DFT results

Task: estimate the r2SCAN+U shifted to the HSE06 gap result for CoTcO$_{5}$ (C2/c).
Answer: refractive index at 589 nm nearly normal to the bc plane 2.18, real part of the refractive index for E ∥ b at 589 nm 2.31 and n(589 nm) at 3° from c 2.86

Task: estimate the r2SCAN+rVV10 shifted to the HSE06 gap result for WMoSeS$_{3}$ (P3m1).
Answer: refractive index for 589 nm light polarised normal to the c axis 4.75 and refractive index along the c axis at 589 nm 3.20